Computed values

thermal ALD of Pt on Pt(111) from Pt(CH3)2(CO)2, then NH3, doses: 10 Pa for 2 s then 100 Pa for 10 s, with 5 s purges by a mean-field microkinetic model on r²SCAN+rVV10//rev-vdW-DF2 (worse than guessing on published processes) (remark: this model missed its lab check; the model has no sink for the precursor's carbon, so any that stays limits growth; saturation is unsure, as dense layers rebuild the surface; no growth of Pt, with solid C favoured; that may be false, as this functional puts deposition too far uphill) => net number of Pt atoms deposited per unit area per cycle at 100 °C 0.00 atoms/nm², net number of Pt atoms deposited per unit area per cycle at 200 °C 0.013 atoms/nm²